{"compound": "C at the asymmetric 61.9° grain boundary (1 -5 5)/(-7 -1 1) (Σ17) in bcc Mo", "system": "lowest arrangement found, 5.64 solute atoms per nm²", "method": "PBEsol + Landauer transport", "remark": "the same calculation in r2SCAN missed its lab check on pure metals' clean boundaries; a lower structure may exist", "ΔγGB (specific resistance change from the clean GB) [fΩ m²]": 0.336, "RA product [fΩ m²]": 1.24, "electron reflection coefficient R (mean), (1 -5 5) side incidence [%]": 59.6, "electron reflection coefficient R (mean), (-7 -1 1) side incidence [%]": 61.6, "Landauer conductance divided by cross-sectional area [×10¹⁵ S/m²]": 0.4904}
{"compound": "Ni at the (221)[1-10] Σ9 STGB of fcc Cu", "system": "substitutional at Cu site, 5.21 solute atoms/nm²", "method": "PBEsol + Landauer transport", "remark": "the same calculation in r2SCAN missed its lab check on pure metals' clean boundaries; the solute hardly binds there; the solute's site lies off the boundary plane; may not be converged", "ΔγGB (specific resistance change from the clean GB) [fΩ m²]": 0.065, "RA product [fΩ m²]": 0.312, "⟨R⟩, average electron reflection probability [%]": 26.2, "Landauer conductance divided by cross-sectional area [×10¹⁵ S/m²]": 0.8409}
{"compound": "O_i at the fcc Ir asymmetric Σ75 (3 -4 0)/(2 -11 10) GB (52.2° misorientation)", "system": "132 sites prescreened with a machine-learned potential, this one at rank 16 from the most stable, 0.9 solute atoms per square nanometre", "method": "PBEsol + Landauer transport", "remark": "the same calculation in r2SCAN missed its lab check on pure metals' clean boundaries", "ΔγGB (specific resistance change from the clean GB) [fΩ m²]": 0.021, "RA product [fΩ m²]": 0.593, "electron reflection coefficient R (mean), (3 -4 0) side incidence [%]": 55.1, "electron reflection coefficient R (mean), (2 -11 10) side incidence [%]": 54.5, "Landauer conductance divided by cross-sectional area [×10¹⁵ S/m²]": 0.9238}
{"compound": "S-for-Ti substitution at the (113) twin boundary of C54-TiSi2", "system": "solute density 2.79 per nm², axis labels chosen so that a < b < c", "method": "r²SCAN + Landauer transport", "remark": "this method missed its lab check on pure metals' clean boundaries; may not be converged", "ΔγGB (specific resistance change from the clean GB) [fΩ m²]": 1.17, "RA product [fΩ m²]": 2.84, "⟨R⟩, average electron reflection probability [%]": 63.0, "Landauer conductance divided by cross-sectional area [×10¹⁵ S/m²]": 0.2219}
{"compound": "interstitial O at the asymmetric 70° grain boundary (10 -6 -4 1)/(8 -6 -2 -9) in hcp Ru", "system": "site ranked 2 of 137 from the most stable by a learned potential, 0.99 solute atoms per nm²", "method": "LAK + Landauer transport", "remark": "the same calculation in r2SCAN missed its lab check on pure metals' clean boundaries", "ΔγGB (specific resistance change from the clean GB) [fΩ m²]": 0.066, "RA product [fΩ m²]": 0.831, "electron reflection coefficient R (mean), (10 -6 -4 1) side incidence [%]": 54.0, "electron reflection coefficient R (mean), (8 -6 -2 -9) side incidence [%]": 59.5, "Landauer conductance divided by cross-sectional area [×10¹⁵ S/m²]": 0.6829}
{"compound": "Cl in the Σ = 5 (210) symmetric tilt boundary of fcc Rh, tilt axis [001]", "system": "substitutional at Rh site, 6.19 solute atoms/nm²", "method": "PBEsol + Landauer transport", "remark": "the same calculation in r2SCAN missed its lab check on pure metals' clean boundaries; the solute changed the boundary's structure; the solute may have parted the grains", "ΔγGB (specific resistance change from the clean GB) [fΩ m²]": 1.31, "RA product [fΩ m²]": 1.63, "⟨R⟩, average electron reflection probability [%]": 79.3, "Landauer conductance divided by cross-sectional area [×10¹⁵ S/m²]": 0.4858}
{"compound": "substitutional Al on Ru sites at the Σ27 (1 -4 1)/(-11 -4 5) asymmetric grain boundary (35.4°) of CsCl-type RuAl", "system": "lowest-energy candidate structure, antisites per unit area: 3.53 nm⁻²", "method": "r²SCAN + Landauer transport", "remark": "this method missed its lab check on pure metals' clean boundaries; includes any change in the boundary's own structure", "ΔγGB (specific resistance change from the clean GB) [fΩ m²]": 0.114}
{"compound": "substitutional Co on the Ni site at the Σ5(310)[001] symmetric tilt grain boundary of CsCl-type NiAl", "system": "3.86 solute atoms/nm²", "method": "LDA + Landauer transport", "remark": "the same calculation in r2SCAN missed its lab check on pure metals' clean boundaries; the solute hardly binds there; the solute's site lies off the boundary plane; what a magnetic solute adds depends strongly on the functional; the functionals differ on the solute's moment; may not be converged; its magnetic state is unsure", "ΔγGB (specific resistance change from the clean GB) [fΩ m²]": 0.129, "RA product [fΩ m²]": 0.679, "⟨R⟩, average electron reflection probability [%]": 40.6, "Landauer conductance divided by cross-sectional area [×10¹⁵ S/m²]": 0.5985}
{"compound": "interstitial H at the Σ9 (221)[1-10] symmetric tilt grain boundary in fluorite CoSi2", "system": "2.36 solute atoms per nm²", "method": "r²SCAN + Landauer transport", "remark": "this method missed its lab check on pure metals' clean boundaries; may not be converged", "ΔγGB (specific resistance change from the clean GB) [fΩ m²]": 0.14, "RA product [fΩ m²]": 2.13, "⟨R⟩, average electron reflection probability [%]": 63.3, "Landauer conductance divided by cross-sectional area [×10¹⁵ S/m²]": 0.2977}
{"compound": "S substituting for Ni at the (110) twin boundary in MnP-type NiSi", "system": "2.94 solute atoms per nm²", "method": "LAK + Landauer transport", "remark": "the same calculation in r2SCAN missed its lab check on pure metals' clean boundaries; may not be converged", "ΔγGB (specific resistance change from the clean GB) [fΩ m²]": 0.77, "RA product [fΩ m²]": 1.95, "⟨R⟩, average electron reflection probability [%]": 54.0, "Landauer conductance divided by cross-sectional area [×10¹⁵ S/m²]": 0.2762}
{"compound": "P substituting for Sc at the Σ5 (310)[001] symmetric tilt grain boundary in L12 Al3Sc", "system": "0.95 solute atoms per nm²", "method": "LAK + Landauer transport", "remark": "the same calculation in r2SCAN missed its lab check on pure metals' clean boundaries; may not be converged", "ΔγGB (specific resistance change from the clean GB) [fΩ m²]": 0.29, "RA product [fΩ m²]": 2.10, "⟨R⟩, average electron reflection probability [%]": 54.8, "Landauer conductance divided by cross-sectional area [×10¹⁵ S/m²]": 0.2611}
{"compound": "Co substituting for Cu at the (101)[010] symmetric tilt grain boundary in θ-CuAl2", "system": "1.08 solute atoms per nm²", "method": "r²SCAN + Landauer transport", "remark": "this method missed its lab check on pure metals' clean boundaries; a lower structure of the clean boundary exists; may not be converged", "ΔγGB (specific resistance change from the clean GB) [fΩ m²]": 0.055, "RA product [fΩ m²]": 0.724, "⟨R⟩, average electron reflection probability [%]": 41.4, "Landauer conductance divided by cross-sectional area [×10¹⁵ S/m²]": 0.5720}
{"compound": "asymmetric coincidence-site-lattice GB in bcc W, Σ = 75, 52.2°, (3 -4 0)/(2 -11 10), with O interstitial", "system": "117 sites prescreened with a machine-learned potential, this one at rank 1 from the most stable, 0.66 solute atoms per square nanometre", "method": "PBEsol + Landauer transport", "remark": "the same calculation in r2SCAN missed its lab check on pure metals' clean boundaries", "ΔγGB (specific resistance change from the clean GB) [fΩ m²]": 0.004, "RA product [fΩ m²]": 1.48, "electron reflection coefficient R (mean), (3 -4 0) side incidence [%]": 56.6, "electron reflection coefficient R (mean), (2 -11 10) side incidence [%]": 57.2, "Landauer conductance divided by cross-sectional area [×10¹⁵ S/m²]": 0.3846}